When a nearest-neighbor Vac_{O}–Vac_{Y} pair in cubic Y₂O₃ in Ia-3, cubic (charge -2, spin 1/2, on the Y site with 6 O at a mean 2.28 Å, about C1 symmetry, nucleus: Y with 5 O at 2.20 to 2.35 Å, with the most spin) is calculated with r²SCAN on HSE06 geometries (remark: hardly checked against measurements for such a metal; the orbital term is left out, and may be large; the isotropic part lacks core polarization), the isotropic ⁸⁹Y hyperfine coupling a is -103 MHz and the axial ⁸⁹Y hyperfine coupling b (A∥ = a + 2b) is -5.95 MHz.